First-principles data

[N12] tetragonal Y2RhAl4Ge2(100) surface (space group I4/mmm, No. 139), 6.2 Å film: density of states within about 0.2 eV of the Fermi level = 0.494 states/eV per atom
[hybrid DFT (HSE06)] tetragonal Sc3BiTe2(110) surface (space group I4/mmm, No. 139), 8.8 Å film: density of states within about 0.2 eV of the Fermi level = 0.390 states/eV per atom
[r2SCAN-L] Ti3Ir2NiIn2Al (space group Amm2), (010) surface, 6.3 Å film: density of states within about 0.2 eV of the Fermi level = 1.075 states/eV per atom
[DFT-PBEsol] Ti2TaIr, (110)-oriented slab, about 9 Å thick: density of states within about 0.2 eV of the Fermi level = 0.960 states/eV per atom
[DFT-PBEsol] orthorhombic Hf4RhPd(010) surface (space group Cmmm, No. 65), 10.5 Å film: density of states within about 0.2 eV of the Fermi level = 1.310 states/eV per atom
[DFT (LDA)] BaPt2Sb2 (space group C2/m), (110) surface, 14.3 Å film: density of states within about 0.2 eV of the Fermi level = 0.486 states/eV per atom
[DFT-PBEsol] tetragonal HfTiCu3(100) surface (space group P4/nmm, No. 129), 6.3 Å film: density of states within about 0.2 eV of the Fermi level = 0.876 states/eV per atom
[DFT-PBEsol] tetragonal IrIn5(100) surface (space group I4/mcm, No. 140), 10.6 Å film: density of states within about 0.2 eV of the Fermi level = 0.488 states/eV per atom
[HSEsol] hexagonal TaWC2(11-20) surface (space group P-6m2, No. 187), 4.4 Å film: density of states within about 0.2 eV of the Fermi level = 0.294 states/eV per atom
[hybrid DFT (HSE06)] tetragonal MgV2Rh3(101) surface (space group P4/mmm, No. 123), 10.9 Å film: density of states within about 0.2 eV of the Fermi level = 0.482 states/eV per atom
[DFT-PBEsol] Ti2Al3, (100) film, about 8 Å thick ({110} on the underlying cubic axes), with Mg for the outermost Al: density of states within about 0.2 eV of the Fermi level = 0.984 states/eV per atom
[DFT (LDA)] rhombohedral RhMn3Te8 (space group R-3m, No. 166), two-dimensional (2D) nanosheet, 1 layer: density of states within about 0.2 eV of the Fermi level = 0.447 states/eV per atom, largest spin moment on one atom = 2.789 μB